Simulation summary

formula & symmetry & system & theory & result \\
\hline
FeZnSSe & Cm & +0.8% biaxial strain in the (001) plane & PBE & first-shell S bond distance (max.) 2.368 Å; strain perpendicular to the (001) plane -0.566 % \\
monoclinic ordered Sn0.5Ge0.5S0.5Te0.5 & Cm, No. 8 & -2% [010] uniaxial strain & PBE & first-shell S bond distance (max.) 2.731 Å; mean ε_trans 0.663 % \\
AgCuS2 & P21/c & - & PBE & first-shell S bond distance (max.) 2.535 Å \\
TlI-type SnS & - & +1.2% [001] uniaxial strain & rev-vdW-DF2 & first-shell S bond distance (max.) 2.916 Å; mean ε_trans -0.348 % \\